First-principles data

CuSc₅S₈ (F4̄3m), at 600 kelvin by r2SCAN meta-GGA -> 50% quantile of the κL-weighted phonon frequency distribution for a 100 nm grain size 54 cm^-1, 90% quantile of the κL-weighted phonon frequency distribution for a 100 nm grain size 153 cm^-1
E-phase TiNiSi by r2SCAN meta-GGA -> root-mean-square displacement of silicon atoms along a at 298 K 0.062 Å, r.m.s. amplitude of vibration of silicon parallel to the b axis at 298 K 0.060 Å, root-mean-square displacement of silicon along the c axis at 298 K 0.066 Å
Ba2Pd(AsO4)2 (C2/m), holes by r²SCAN+SOC (remark: The holes are so heavy that they may hop rather than move in bands, which the calculation assumes) -> thermopower at room temperature for a doping level of 1e+18 cm⁻³ 760 μV K⁻¹, thermopower at room temperature for a doping level of 1e+19 cm⁻³ 562 μV K⁻¹, thermopower at room temperature for a doping level of 1e+20 cm⁻³ 362 μV K⁻¹, thermopower at room temperature for a doping level of 1e+21 cm⁻³ 156 μV K⁻¹
CaInAlF₆ (P312), free carriers (electrons) by r²SCAN+SOC -> thermopower at room temperature for a doping level of 1e+18 cm⁻³ -589 μV K⁻¹, thermopower at room temperature for a doping level of 1e+19 cm⁻³ -391 μV K⁻¹, thermopower at room temperature for a doping level of 1e+20 cm⁻³ -202 μV K⁻¹, thermopower at room temperature for a doping level of 1e+21 cm⁻³ -61 μV K⁻¹
ThAl₄C₄ (I4/m), hole-type charge carriers by HSE06+SOC -> max. power factor/τ (T = 300 K) 10 ×10¹⁰ W/(m K² s), max. power factor/τ (T = 600 K) 33 ×10¹⁰ W/(m K² s), max. power factor/τ (T = 900 K) 59 ×10¹⁰ W/(m K² s)
BaSr₂AsN (P4/mmm), free carriers (electrons) by r²SCAN+SOC (remark: The undoped crystal's own electrons and holes change the coefficient by 10 μV/K or more up to 10¹⁸ per cm³ at 300 K, up to 10¹⁹ at 600 K and up to 10²⁰ at 900 K, and the second set's often at heavier doping and lower temperature too. Those values hang on the gap, and on giving electrons and holes the same relaxation time. r2SCAN usually makes a gap too narrow. HSE06 gives these bands a gap of 0.50 eV) -> max. power factor/τ (T = 300 K) 4.5 ×10¹⁰ W/(m K² s), max. power factor/τ (T = 600 K) 13 ×10¹⁰ W/(m K² s), max. power factor/τ (T = 900 K) 24 ×10¹⁰ W/(m K² s)
ordered Mg₂Sn₀.₅Ge₀.₅ (R3̄m) by r2SCAN meta-GGA -> mean vibrational wavenumber of the Mg sublattice 207 cm^-1, mean vibrational wavenumber of the Sn sublattice 113 cm^-1, mean vibrational wavenumber of the Ge sublattice 136 cm^-1
Bi14O16(SO2)(SO4)4 (C2) by r2SCAN meta-GGA -> calculated Eg^dir (with SOC) 1.21 eV